ordered Hf0.2Zr0.8C [I4/mmm], (110)-oriented surface, 7.0 Å slab
functional: PET-OMat-S (machine-learned potential)
surface energy σ: 1.61 J/m2